Crystal, Space group, System, expt., Functional, Remark, Electron effective mass [m0]
Na2CN2, C2/m, (001) plane strained biaxially by +1%, -, TASK, -, 0.67
ordered Ba0.5Sr0.5O2, C2/m, -, -, PBEsol, doubtful, 0.66
ordered Hf0.75Zr0.25O2, I-42m, (001) plane strained biaxially by +1%, -, LDA, -, 0.78
HfCdF6, P3, -, -, PBEsol, -, 0.71
Al3Ga4N2As5, Imm2, -, -, LAK, -, 0.13
Cd3Se2Te, P3m1, -, -, OFR2, -, 0.06
SnC, P6_3mc, -1.6% uniaxial strain parallel to [11-20], -, TPSS, -, 0.07
HgSe, Pnma, -, "HgSe (zinc blende, F-43m): electron mass = 0.03 m_e", v2-sregTM, doubtful, 0.32
AuAgCs6S2, P-6m2, -, -, TM, -, 0.57
alpha-CdP2, -, -, -, PBEsol, -, 0.50
N, C2/m, at 1 gigapascals, -, PBEsol+D3(BJ), -, 1.95
HgNa4P2, R-3m, -, -, PBEsol+D3(BJ), -, 0.22
TiSi4C5, R3m, "+2% uniaxial strain along [1-100], other dimensions held", -, PBEsol, -, 0.51
CdMgNa2F6, R3, -, -, LDA, -, 0.65
CdZnNaKSbP, P3m1, -, -, r²SCAN+D3(BJ), -, 0.09
CuNa5As2, R-3m, -, -, PBEsol, -, 0.14
wurtzite CdSe, P63mc, +2.25% shear strain between [0001] and [11-20], "unstrained CdSe (wurtzite, P63mc): electron mass = 0.13 m_e (300 K)", EV93, -, 0.12
CdAg2GeS3Se, Cm, -, -, PBEsol+D3(BJ), -, 0.07
AlCuMgTe3, Cm, -, -, PBEsol, -, 0.14
C4H8N2S2, C2/c, at 4 gigapascals, -, HSE06+D3, -, 1.65
Y4CaBaO8, F-43m, -, -, r2SCAN, -, 0.47
gamma-MgH2, Pbcn, -, -, PBEsol, -, 0.52
ordered NaSe0.5S0.5, P6_3mc, (10-10) plane strained biaxially by -0.8%, -, LMBJ, -, 0.60
Tl3Cs2I2Br3, C2/m, -, -, LDA, -, 0.72